Calculated properties

| formula | space group | system | theory | remark | result | lab value |
|---|---|---|---|---|---|---|
| PbSe | Cmcm | on the lattice of PbS | vdW-DF-C09 | doubtful | direction-averaged hole mass m$_h$ (harmonic mean) 0.118 m0 | unstrained PbSe (Fm-3m): hole mass 0.34 m_e (300 K) |
| monoclinic Y$_2$Ge$_2$Te$_7$ | C2/m, #12 | - | r2SCAN | doubtful: it relaxed to a cell whose proportions differ from the given one's by over 8% | D(E) averaged from about 0.4 eV below to about 0.4 eV above E$_F$ 0.384 states/eV per atom | - |
| YP | Pm-3m | - | PBEsol | - | D(E) averaged from about 0.2 eV below to about 0.2 eV above E$_F$ 0.476 states/eV per atom | - |
| rock-salt germanium(II) sulfide | - | - | LDA | - | theoretical band gap 0.00 eV | GeS (orthorhombic, Pnma): band gap 1.65 eV (direct) |
| hexagonal AlNiTi | P6$_3$/mmc, #194 | - | HSE06 | - | formation enthalpy -0.51 eV/atom | - |
| monoclinic ScRb$_2$SbSe$_4$ | P2/m, #10 | - | PBEsol | - | lowest optical-branch frequency at the BZ center (negative for an imaginary mode) 52.60 1/cm; average high-frequency dielectric constant 8.535; isotropically averaged refractive index n(λ → ∞) 2.921 | - |
| tetragonal PtCePO | P4/nmm, #129 | - | r2SCAN | - | theoretical band gap 0.00 eV | - |
| Ag5Pt2 | I4/mmm | on the lattice of Ag5Cu2 | MACE-MPA-0 (machine-learned potential) | - | VRH shear modulus G 38.07 GPa; modulus of elasticity (Hill average) 105.5 GPa; C11 191.8 GPa; C12 109.7 GPa; C13 153.7 GPa; C33 178.9 GPa | - |
| monoclinic Zr$_2$SOH$_2$Br$_2$ | Pm, #6 | under +3.6% shear between [100] and [010] | DD-r²SCANH | - | lowest photon energy hν with α ≥ 10 μm⁻¹ 3.973 eV; spectral reflectance at 589 nm 18.05 %; refractive index at a wavelength of 589 nm 2.477; optical constant k at λ = 589 nm 0.000; refractive index at a wavelength of 193 nm 2.696; optical constant k at λ = 193 nm 1.550 | - |
| CaCrCoC2 | I-4m2 | spins 120° spiral | LDA | - | D(E) averaged from about 0.4 eV below to about 0.4 eV above E$_F$ 0.696 states/eV per atom | - |
| tetradymite-type Bi2Te2Se | R-3m | +1.5% uniaxial strain along [1-100], other dimensions held | DD-r²SCANH | - | theoretical band gap 0.63 eV | unstrained Bi2Te2Se (R-3m): band gap 0.3 eV |
| monoclinic SnMnSe$_4$ | P2/m, #10 | parallel spin alignment | HSE06 | - | theoretical band gap 0.00 eV | - |
| trigonal LiRbGeF$_6$ | P312, #149 | - | PBEsol | - | bulk modulus 30 GPa | - |
| orthorhombic NiPt$_6$CoMn | Fmm2, #42 | - | PET-OMat-S (machine-learned potential) | - | bulk modulus 148 GPa | - |
| orthorhombic TiMoZrHfO$_8$ | P222, #16 | - | PBEsol | - | largest atomic spin magnetic moment 1.105 μB | - |
| tetragonal Pb$_5$GaMg$_4$ | P4/mmm, #123 | - | LDA (VWN) | - | D(E) averaged from about 0.2 eV below to about 0.2 eV above E$_F$ 0.440 states/eV per atom | - |
| cubic PbPtBa | P2$_1$3, #198 | - | PBEsol | doubtful: the average over energy may be far from the value at the Fermi level itself, and can even change the other way | D(E) averaged from about 0.4 eV below to about 0.4 eV above E$_F$ 0.407 states/eV per atom | - |
| hexagonal YKO$_2$ | P6$_3$/mmc, #194 | pressure: 10 GPa | r2SCAN | - | bulk modulus 132 GPa | - |
| rhombohedral VTaS$_2$Se$_2$ | R3m, #160 | using the TaMoS$_2$Se$_2$ cell parameters | optB88-vdW | - | D(E) averaged from about 0.2 eV below to about 0.2 eV above E$_F$ 0.649 states/eV per atom; spin polarisation of the electronic states near the Fermi level -24.75 %; largest atomic spin magnetic moment 0.912 μB | - |
| ZnTa4In5 | P4/mmm | - | PBEsol | - | theoretical band gap 0.00 eV | - |
| orthorhombic NiRh$_6$V$_5$ | Immm, #71 | uniaxial [100] strain of -1% | r2SCAN | - | longest Ni–neighbour distance in the first coordination sphere 2.729 angstrom; mean strain normal to the load axis 0.388 % | - |
| triclinic C$_{14}$H$_{16}$As$_2$S$_6$ | P$\bar{1}$, #2 | pressure: 4 GPa | HSEsol | - | theoretical band gap 1.03 eV | - |
| tetragonal Cu$_3$Lu$_2$Y | P4/mmm, #123 | - | SevenNet-l3i5 (machine-learned potential) | - | formation enthalpy -0.28 eV/atom | - |
| HfZr7C4N | R3m | - | LAK | - | D(E) averaged from about 0.4 eV below to about 0.4 eV above E$_F$ 0.342 states/eV per atom | - |